Crystal; Space group; Case; Theory; Remark; Magnetic moment [μB/atom]
CsCl-type cobalt monosilicide; #221; -2.25% biaxial strain in the (001) plane, other dimensions held; MVS; -; 0.33
ordered Hf₀.₅Zr₀.₅Mn₂; #216; +1% uniaxial strain along [110]; r²SCAN; -; 0.76
Ba₂TiMnSe₆; #164; +1.5% biaxial strain in the (0001) plane; HSE06; not the ground state; 0.30
Sr₂Fe₂OS₂Br₂; #139; -; HSE06; -; 0.89
Heusler Co₂MnSb; #225; at 6 GPa; PBEsol; -; 1.44
ReFe₂In; #225; on the lattice of MnFe2In; LDA; -; 0.44
Cu3NCl2I; Pm; -; TASK; -; 0.19
ScNiCoIn; #216; on the lattice of ScIrCoIn; PBEsol; -; 0.23